Simulation summary

compound	symmetry	system	method	remark	maximum zone-center phonon frequency (no LO-TO splitting) [cm-1]
CrS (chromium(II) sulfide)	P6₃/mmc, hexagonal	-	MACE-MPA-0 (machine-learned potential)	not the ground state; without LO-TO splitting	226
ordered HgSe₀.₈Te₀.₂	R3m, rhombohedral	-	SevenNet-0 (machine-learned potential)	without LO-TO splitting	158
SeSr₃Te₂	P3̄m1, trigonal	-	PET-MAD-S 1.6 (machine-learned potential)	without LO-TO splitting	171
RbKAg2Se2	P4mm	-	r2SCAN meta-GGA	without LO-TO splitting	138
sodium lead tin chloride Na₂PbSnCl₆	R3, rhombohedral	-3% [0001] uniaxial strain	r2SCAN meta-GGA	without LO-TO splitting	231
barium silver gold oxide Ba₂AgAuO₄	C2/m, monoclinic	[100]–[001] shear strain: +3.38%	DFT (PBEsol)	without LO-TO splitting	558
YCu5Te	P4/mmm	-	PET-OMat-S (machine-learned potential)	without LO-TO splitting	199
bismuth copper oxide BiCuO₄	Cmmm, orthorhombic	+1% equibiaxial strain in (001), other strain components zero	HSE06 hybrid DFT	without LO-TO splitting	687
CPSb₂Ta₄	P3̄m1, trigonal	-	PET-OMat-S (machine-learned potential)	without LO-TO splitting	535
Cd₃GaIn₂P₃Se₃	Cm, monoclinic	P = 2 GPa	r2SCAN meta-GGA	without LO-TO splitting	362
ZrTe₂ (zirconium ditelluride)	R3̄m, rhombohedral	-	r2SCAN+D3(BJ)	without LO-TO splitting	224
Li-Hf-Ir-Pb compound LiHfIrPb	F4̄3m, cubic	-	DFT (PBEsol)	without LO-TO splitting	360
Br₂ClIn₂Rb	I4/mmm, tetragonal	-	r2SCAN meta-GGA	without LO-TO splitting	119
AlB2-type CrB2	P6/mmm	-	MACE-MPA-0 (machine-learned potential)	without LO-TO splitting	917
nickel germanide Ni₅Ge	Cmmm, orthorhombic	using the Ni₅Si cell parameters	r2SCAN meta-GGA	without LO-TO splitting	316
Li₃SbSe₄	I4̄2m, tetragonal	using the Li₃SbS₄ cell parameters	DFT (PBEsol)	without LO-TO splitting	471
AuIn	P63/mmc	-	DFT (PBEsol)	without LO-TO splitting	157
SrPt2Zn3	P6/mmm	+1.12% shear strain between [11-20] and [1-100]	PET-MAD-S 1.6 (machine-learned potential)	without LO-TO splitting	227
gamma''-NbNi₃	I4/mmm, tetragonal	uniaxially strained by +2% along [001], zero transverse strain	r2SCAN meta-GGA	without LO-TO splitting	238
BrHIY	P6₃mc, hexagonal	+1% [0001] uniaxial strain	r2SCAN+D3(BJ)	without LO-TO splitting	1013
Mg-Hf-Ag compound MgHfAg₄	Cmmm, orthorhombic	-	SevenNet-l3i5 (machine-learned potential)	without LO-TO splitting	219
chromium nitride Cr₄N	Cmmm, orthorhombic	P = 5 GPa	MACE-MPA-0 (machine-learned potential)	without LO-TO splitting	635
hexagonal yttrium disilicide	-	-	PET-MAD-S 1.6 (machine-learned potential)	without LO-TO splitting	399
strontium mercury germanide SrHg₂Ge₂	I4/mmm, tetragonal	using the SrHg₂In₂ cell parameters	PET-OMAD-S (machine-learned potential)	without LO-TO splitting	111
La2Ge2Se	R-3m	on the lattice of La2Ge2Te	HSE06 hybrid DFT	without LO-TO splitting	160
BeGe₂MgP₄	I4̄, tetragonal	-3.6% equibiaxial strain in (001), other strain components zero	r2SCAN meta-GGA	without LO-TO splitting	596
HKRb₂Te	P4/mmm, tetragonal	+1% [100] uniaxial strain	r2SCAN+D3(BJ)-ATM	without LO-TO splitting	726
barium titanium arsenide BaTiAs₂	P6₃/mmc, hexagonal	ε_biax = +2.4% in the (0001) plane	HSE06 hybrid DFT	without LO-TO splitting	256
scandium potassium telluride ScKTe₂	P4̄2₁m, tetragonal	-	AM05	without LO-TO splitting	268
strontium silver copper arsenide Sr₂AgCuAs₂	P6̄m2, hexagonal	-	r2SCAN meta-GGA	without LO-TO splitting	206
BaCa₂OP₂Sr	I4mm, tetragonal	-0.5% [001] uniaxial strain	HSE06 hybrid DFT	without LO-TO splitting	379
rubidium gallium bromide Rb₄GaBr₅	I4, tetragonal	using the K₄GaBr₅ cell parameters	HSE06 hybrid DFT	without LO-TO splitting	120